Computed values

Compound, Space group, Case, Functional, Remark, Result
the reaction SiI2N(CH3)2* → N(CH3)2* + SiI2* on Sc/Si-terminated ScSi(010) (axes c < a < b), -, -, r2SCAN+rVV10//rev-vdW-DF2, the same calculation in rev-vdW-DF2 missed its lab check; a reactant or product has no intact minimum; further bonds break past the saddle, activation barrier from the adsorbed reactant 0.83 eV
"hydroxylated monoclinic HfO2(001), with 7.6 bridging OH per nm²", -, "F atom (bonded to Si; F-Si 1.59 Å; one of 2 alike) of intact adsorbed SiF4, coverage 0.95 per nm²", r2SCAN+rVV10, -, height above the adsorbate-free surface's top heavy atom 2.3 Å
monoclinic ZrO2, P21/c, "C on O's site next to Y on Zr's site, charge 0, spin 1/2, on the O site with 3 Zr at a mean 2.09 Å, about C1 symmetry, nucleus: Zr with 7 O at 2.07 to 2.26 Å, 3.12 Å from the atom with the most spin", DD-PBE0 on HSE06 geometries, the isotropic part lacks core polarization, axial ⁹¹Zr hyperfine coupling b (A∥ = a + 2b) -1.03 MHz
anatase TiO2, I41/amd, Ni on Ti's site, r2SCAN with HSE06 band edges, less sure for a partly filled d or f shell; a charge may not be stable; the carriers may be the host's own; the host's gap is unsure; this method missed its lab check, transition level above valence band (+4/+3) 0.10 eV; transition level below conduction band (+4/+3) 3.53 eV
migration of the S atom deeper into TaSi2 at its Si-terminated (10-12) surface, -, "1.0 S atoms/nm², from the lowest-energy site within 2.15 Å below the surface to the lowest-energy site at a depth of 2.15–4.3 Å", BEEF-vdW on rescaled rev-vdW-DF2 geometries, "not checked against measurements; a host atom moved far off its site; metastable, as a structure with a displaced host atom lies over 1 eV lower; the saddle leads to a state with a displaced host atom; not the effective barrier, as the route passes a lower minimum that would trap the atom", energy of the saddle point relative to the starting site (without zero-point energy) 1.10 eV
a shorted capacitor of wurtzite AlN (0001) between Al(111) electrodes, -, "12 cation planes thick, fcc Al strained to fit the film, abrupt single-domain model", LDA on r2SCAN+rVV10 geometries, the same calculation in HSE06 missed its lab check; an electrode reconstructed, electron barrier (interface that the polarization points away from) 1.88 eV; electron barrier (interface that the polarization points toward) 1.97 eV; hole barrier (interface that the polarization points away from) 2.44 eV; hole barrier (interface that the polarization points toward) 2.36 eV
GaInZnO4, R3m, "substitutional Gd impurity at the Zn site (Gd_Zn), ordered cell, q = +1, no phonon-electron scattering, isotropic average", PBEsol (partly with r2SCAN force constants) + T-matrix and Boltzmann transport, "the same calculation in r2SCAN missed its lab check on dopants that give free carriers; the defect's scattering is probably a little low; the real, disordered material conducts heat much less well", threshold defect concentration (lowering the lattice thermal conductivity at 300 K by 10%) 1.4e+19 cm⁻³; threshold defect concentration (lowering the lattice thermal conductivity at 300 K by 50%) 3.5e+20 cm⁻³
amorphous In-Ga-Zn oxide (In:Ga:Zn = 4:1:1), -, "12 Zn atoms, defect-free, quenched sample 6", DFT (r2SCAN), not checked against measurements; a learned potential made the glass, standard deviation over atoms of the initial-state Zn 1s shift 0.23 eV; lowest initial-state Zn 1s binding-energy shift (relative to their mean) -0.32 eV; highest initial-state Zn 1s binding-energy shift (relative to their mean) 0.34 eV
diamond (C), -, "Sn–C complex (Sn_C–C_i), charge +1, Cs symmetry, local vibrational mode: the 3rd highest of 4 found about its light atoms, mostly of atoms other than the defect's C", HSE06 at r2SCAN's lattice, "the defect has a further local mode, which wasn't calculated", harmonic wavenumber 1429 cm-1
HCOOH(a) → HCOO(a) + H(a) on the Pt(111) facet, -, -, r2SCAN+rVV10//rev-vdW-DF2, the same calculation in rev-vdW-DF2 missed its lab check, activation barrier from the adsorbed reactant 0.50 eV; energy of the transition state relative to the gas-phase reactant -0.32 eV
near-interface Si dangling bond with three C back-bonds at nitrided SiO2 on polar-face 4H-SiC, -, "0.7 Å into the 4H-SiC from interface 1, the Si face, (0001), of 4H-SiC against nitrided SiO2, total charge 0, reaction: Si-H + HCl → Si-Cl + H2", hybrid DFT (HSE06), one path at one site in one model; not checked against measurements, forward barrier 1.17 eV
Ag, -, "Sn–vacancy complex (Sn_Ag–V_Ag), minimum-energy geometry along the jump path", DFT-PBEsol, a rival form or path lies close; this method missed its lab check, lowest principal value of the elastic dipole (positive if it expands the crystal) -0.5 eV; middle principal value of the elastic dipole (positive if it expands the crystal) -0.3 eV; highest principal value of the elastic dipole (positive if it expands the crystal) 0.0 eV
clean AlN(000-1)-2×2 with Al adatoms, -, "reaction GaCl3(g) → GaCl2* + Cl* (dissociative adsorption; GaCl2 goes to the N rest atom and Cl to the Al adatom) at an adatom and the nearest rest atom (bare Al and bare N), 1.00 nm² cell", rev-vdW-DF2//r2SCAN+rVV10, r2SCAN+rVV10 missed its lab check on barriers; other bonds change too, reverse barrier 0.03 eV
F-terminated m-HfO2(-111) (18.3 F nm⁻²), -, "reaction Hf* + 4 F* + 2 CH3SH(g) → Hf vacancy + HfF2(SCH3)2(g) + 2 HF(g) at a top Hf atom (originally bonded to 6 F; already out on the surface, 6.3 Å from its lattice site), for a reconstructed variant of the surface, lateral cell area 1.31 nm²", HSE06-D3(BJ)//r2SCAN+rVV10, "r2SCAN+rVV10 missed its lab check on which materials etch; the surface has many rebuilt forms, and lower ones may exist; the surface is metastable, as it has a lower form", overall reaction energy per atom removed 4.15 eV
a bilayer of SnSSe (Se-Sn-S from the bottom) on PtSe2 sliding from AbC AbC to AbC BcA stacking, -, "sites lettered from the bottom, anions in capitals, strained to a common lattice", HSE06-D3(BJ) on r2SCAN+rVV10 geometries, not checked against measurements, change in the electrostatic potential step (vacuum above minus below) -92.4 mV; switchable 2D polarization (half the magnitude of the change in the vertical dipole per area) 0.409 pC/m
Nb, Im-3m, "Ga on Nb's site at the 1/2⟨111⟩ screw dislocation, Burgers vector 1/2⟨111⟩, line along ⟨111⟩, one defect per 8.5 Å of line", DFT-PBEsol, the same calculation in r2SCAN missed its lab check in other metals, binding energy to the dislocation (positive if they attract) 0.10 eV
(30-31)[1-210] symmetrical tilt boundary in hexagonal close-packed titanium, -, -, r2SCAN + Landauer transport, this method missed its lab check, specific resistance 3.18 fΩ m²; mean electron reflection probability 65.5 %; Landauer conductance per area 0.2059 ×10¹⁵ S/m²
rutile GeO2, P4_2/mnm, "substitutional W impurity at the Ge site (W_Ge), total magnetization (μB): 0 for q = +2, 1 for q = +1", DFT (r2SCAN), "such barriers missed their lab check, and real ones can be far lower", classical capture barrier from the configuration-coordinate curves (electron capture at charge +2) 0.27 eV; Marcus capture barrier (electron capture at charge +2) 0.27 eV; classical capture barrier from the configuration-coordinate curves (hole capture at charge +1) 0.00 eV; Marcus capture barrier (hole capture at charge +1) 0.00 eV
RuTi, Pm-3m, "Re on Ru's site, rich limits set by the pure elements or spontaneous vacancies, ignoring other compounds", optB86b-vdW on r2SCAN geometries, not checked against measurements, "solution energy (Ru-rich, Re from bulk Re) 0.41 eV; solution energy (Ti-rich, Re from bulk Re) -1.12 eV"
GaN, -, "substitutional Hg impurity at the Ga site (Hg_Ga), charge 0, spin 1/2, about Cs symmetry, nucleus: Ga with 4 N at 1.92 to 1.96 Å, 5.18 Å from the atom with the most spin, mean of 2 alike", r2SCAN on HSE06 geometries, -, quadrupole coupling eQVzz/h of ⁶⁹Ga -6.87 MHz; net spin on the atom (in its Voronoi cell) 0.003 electrons
bare w-ZnO(10-10), -, "ordered monolayer of the thiol C2H6S (R-SH → RS* + H*, R = ethyl, H* on a surface anion), 2.98 molecules per square nanometre, with 1 in the computational cell", r2SCAN+rVV10 on rev-vdW-DF2 geometries, this kind of calculation missed its lab check; such changes were mostly too negative, "change in work function on coating (the step in the vacuum level, with no band bending) -1.08 eV"
aqueous oxidation of the Si-Si bond of Si(OH)3-SiH2PH2 (a cluster model of phosphorus-doped silicon) by H2O2, -, "3 additional explicit water molecules, 1 M etchant, stepwise oxidation", ωB97M-V/SMD//B3LYP-D4, this method missed its lab check, gas-phase electronic part of the Gibbs energy barrier at 25 °C -38.8 kJ/mol; continuum solvation part of the Gibbs energy barrier at 25 °C 83.7 kJ/mol; zero-point part of the Gibbs energy barrier at 25 °C 3.8 kJ/mol; thermal enthalpy part of the Gibbs energy barrier at 25 °C -3.6 kJ/mol; entropic (-TΔS) part of the Gibbs energy barrier at 25 °C 59.4 kJ/mol
4H-SiC, -, "substitutional vanadium impurity at the Si site adjacent to the F interstitial, most favourable atomic arrangement for each defect charge", hybrid DFT (HSE06), not checked against measurements, change in formation energy at a hydrostatic volume change of -1.5% (charge 0) 227 meV; change in formation energy at a hydrostatic volume change of +1.5% (charge 0) -219 meV; change in formation energy at -2% biaxial strain in the (001) plane (charge 0) 551 meV; change in formation energy at +2% biaxial strain in the (001) plane (charge 0) -566 meV; change in formation energy at -1% strain under uniaxial stress along [100] in the most favourable orientation (charge 0) 98 meV; change in formation energy at +1% strain under uniaxial stress along [100] in the most favourable orientation (charge 0) -118 meV
non-crystalline In–Ga–Zn oxide with [In]:[Ga]:[Zn] = 3:2:1, -, "In atom (bonded to 6 O at 2.11 to 2.35 Å), defect-free, melt-quenched sample 6", r2SCAN with semicore states, "such values missed their lab check, which had only other elements; a learned potential made the glass", quadrupole coupling C_Q of ¹¹⁵In -231 MHz
clean 2×1-reconstructed Si0.5Ge0.5(001) surface, -, "band of the Si-Si stretch of SiH2 bonded to two Si (mixed with the Si-Si stretch of SiH3 bonded to Si; one mode per cell) at the reacting site after the step Si2H6(g) → Si2H5* + H* (at the two atoms of one dimer (bare Si and bare Si)), lateral cell size 2.5 nm²", rev-vdW-DF2, the product may have lower forms, harmonic wavenumber 455 cm-1
WN, Pm-3m, "Sc dissolved, Δμi ≤ 0 and vacancy E_f ≥ 0 as the only bounds on the rich limits, no limits from other compounds", optB86b-vdW on r2SCAN geometries, not checked against measurements; this route is in doubt, "equilibrium activation energy of diffusion as an interstitial, from its most stable site (W-rich) 7.22 eV; equilibrium activation energy of diffusion as an interstitial, from its most stable site (N-rich) 7.22 eV"
conversion of adsorbed HCHO to adsorbed CH2 plus adsorbed oxygen on Ru(0001) covered beforehand by 1.3 DMPD per nm², -, "1.59 nm² cell, dmpd: 2,4-dimethylpentadienyl", harmonic transition-state theory on r2SCAN+rVV10//rev-vdW-DF2, the same calculation in rev-vdW-DF2 missed its lab check on clean surfaces' barriers; any barrier to entering the layer is left out, "log10 of the reaction probability per collision from the gas (300 °C, if the layer doesn't block it) -0.1"
hydroxylated α-Al2O3(0001) surface with 15.3 bridging OH groups per nm², -, "band of the C-C stretch of CH bonded to two C and Ru (one mode per cell) at the reacting site after the step O-H* + RuCp2 → O-Ru(C5H5)* + CpH, lateral cell size 1.4 nm²", r2SCAN+rVV10, the product may have lower forms, mean length of the stretching bonds 1.437 Å; Cartesian force constant between the bond's two atoms (along the bond) 27.2 eV/Å²; share of the named motion in the band 79 %
transition state of nitrogen in-diffusion at the Al–Ni-terminated NiAl(110) surface, -, "N overlayer of 5.7 nm⁻² (4/cell), least-bound adatom between its lowest-energy sites at depth ≤ 2.15 Å and at 2.15–4.3 Å, the rest remaining on the surface", rev-vdW-DF2, -, vibrational frequency of N in the fixed host (lower of two modes across the path) 543 cm⁻¹; vibrational frequency of N in the fixed host (higher of two modes across the path) 684 cm⁻¹
borophosphosilicate glass with a 3:2:14 molar ratio of boron to phosphorus to silicon (model composition Si28B6P4O75), -, "reaction Si-O + H2S → Si-SH + H-O of one molecule with one Si-O bond, for one representative 1.62 Å Si–O bond, attacked Si coordinated by 4 O, leaving O by 2 Si, Si–O–Si angle 136°", rev-vdW-DF2 on r2SCAN+rVV10 geometries, "barely checked against measurements; the glass is a bond-switching model; probably about 0.2 eV too low, to judge by coupled cluster on molecules", transition-state energy (relative to the free gas and the empty glass) 2.17 eV; activation barrier (from the molecule's lowest state beside the bond) 1.46 eV
non-crystalline In–Ga–Zn oxide with [In]:[Ga]:[Zn] = 1:3:2, -, "O atom (bonded to 3 Ga; 3.94 Å from the defect) at interstitial H (charge +1; as a hydroxyl; nearest metals Zn at 2.3 Å, Ga at 2.3 Å, Zn at 2.8 Å, Ga at 2.9 Å and Ga at 3.0 Å)", DFT (r2SCAN), "not checked against measurements; a learned potential made the glass; includes a lasting rearrangement of the glass; without the cell's charged background, about 0.2 eV higher per unit of positive charge; with the core hole its sign may differ", initial-state O 1s binding-energy shift (relative to its element's mean in the defect-free film) 0.26 eV; initial-state O 1s binding-energy shift (relative to the same atom without the defect) 0.10 eV
amorphous InZnO_x (In/Zn = 1/2), -, "O atom (neighbours Zn at 2.00 Å (which has 4 O), Zn at 2.03 Å (5 O), In at 2.13 Å (5 O), In at 2.19 Å (5 O)), non-defective cell, melt-quench realization 3, spectrum broadened by 1 eV, photon energies calibrated using the experimental ZnO peak", r2SCAN with a full core hole, not checked against measurements; a learned potential made the glass, peak cross-section of the O K-edge absorption (1st of 3 peaks) 1.10 Mb; peak cross-section of the O K-edge absorption (2nd of 3 peaks) 0.82 Mb; peak cross-section of the O K-edge absorption (3rd of 3 peaks) 0.42 Mb